Calculated properties

[ωB97M-V//ωB97X-D3(BJ)] Ni(NH2)⁻(g) → Ni(g) + NH2⁻(g) (remark: not checked against measurements; the double hybrid and the other functionals disagree; a ground state's spin is unsure): dissociation energy at 0 K = 2.86 eV
[ωB97M-V//ωB97X-D3(BJ)] the gas-phase dissociation guan⁻ → (CH3)2NCNCH(CH3)2⁻ + NiPr, parent molecule: the neutral radical of the N,N'-diisopropyl-2-dimethylamidoguanidinato ligand (remark: not checked against measurements): dissociation energy at 0 K = 4.32 eV
[ωB97M-V//ωB97X-D3(BJ)] gas-phase dissociation ZnEtCl⁻ → ZnEt⁻ + Cl (remark: not checked against measurements): dissociation energy at 0 K = 4.08 eV
[ωB97M-V//ωB97X-D3(BJ)] gas-phase dissociation AsCl2(NEt2)⁻ → AsCl2⁻ + NEt2 (remark: not checked against measurements; a ground state's spin is unsure): dissociation energy at 0 K = 2.11 eV
[ωB97M-V//ωB97X-D3(BJ)] loss of O⁻ from gaseous NbO(OH)2⁻ to give Nb(OH)2 (remark: not checked against measurements): dissociation energy at 0 K = 6.69 eV
[ωB97M-V//ωB97X-D3(BJ)] the gas-phase dissociation MoCp(NH2)2⁺ → Mo(NH2)2⁺ + Cp (remark: not checked against measurements; a ground state's spin is unsure): dissociation energy at 0 K = 4.30 eV
[ωB97M-V//ωB97X-D3(BJ)] gas-phase dissociation MoH2F⁺ (rearranged) → MoH2⁺ (rearranged) + F (remark: not checked against measurements): dissociation energy at 0 K = 4.10 eV
[ωB97M-V//ωB97X-D3(BJ)] the gas-phase dissociation NHtBu⁻ → NtBu⁻ + H, parent molecule: tert-butylaminyl radical (remark: not checked against measurements): dissociation energy at 0 K = 4.10 eV
[ωB97M-V//ωB97X-D3(BJ)] gas-phase dissociation Ni(CO)2(NCMe)⁺ → Ni(CO)2 + MeCN⁺, NCMe: acetonitrile (remark: not checked against measurements; the double hybrid and the other functionals disagree): dissociation energy at 0 K = 6.59 eV
[ωB97M-V//ωB97X-D3(BJ)] gas-phase dissociation TiCl3(OiPr)⁺ → TiCl3⁺ + OiPr (remark: not checked against measurements; the ion is at best metastable): dissociation energy at 0 K = 2.94 eV
[ωB97M-V//ωB97X-D3(BJ)] gas-phase dissociation AlMeBr⁺ → AlMe + Br⁺ (remark: not checked against measurements): dissociation energy at 0 K = 7.73 eV
[ωB97M-V//ωB97X-D3(BJ)] gas-phase dissociation BMe2F⁺ → BMe2 + F⁺ (remark: not checked against measurements): dissociation energy at 0 K = 14.41 eV